{"compound": "CaIn5O8", "space_group": "F-43m", "system": "Sn_In (4-fold site), 1 in 20", "method": "LDA", "electronic DOS in a window of about ±0.4 eV centered on the Fermi energy [states/eV per atom]": 0.078}
{"compound": "LaCN2F", "space_group": "Cmcm", "system": "As_N, 1 in 20", "method": "HSE06", "remark": "doubtful: two programs disagree under PBEsol", "substitutional energy [eV]": 3.83}
{"compound": "SrInGeH", "space_group": "P3m1", "system": "V_In (q = 0), 36-atom cell, from the pure elements", "method": "r²SCAN", "remark": "doubtful", "defect formation enthalpy ΔHf [eV]": 2.52}
{"compound": "Ag2AlF5", "space_group": "Immm", "system": "(010) slab, 14.0 Å film", "method": "HSE06", "surface energy [J m⁻²]": 0.49}